Simulation summary

RbNa2SbSeS3 (space group Cm) by evGW@r2SCAN → calculated band gap 4.69 eV
cubic CdSnF6 (space group Fm-3m), at 16 gigapascals by DFT (r2SCAN) → lowest optical phonon at the zone centre (negative if imaginary) -154.8 cm⁻¹, mean electronic relative permittivity 2.030, long-wavelength refractive index (mean over directions) 1.425, birefringence (extraordinary less ordinary index) 0.000
Cs3TeO4F (space group P-43m), +3% biaxial strain in the (111) plane, other dimensions held by HSEsol+SOC → calculated band gap 4.90 eV
tetragonal CdHg3Te4 (space group I-42m), applied [001]–[110] shear of +4.5% by DFT (r2SCAN) → lowest optical phonon at the zone centre (negative if imaginary) 17.61 cm⁻¹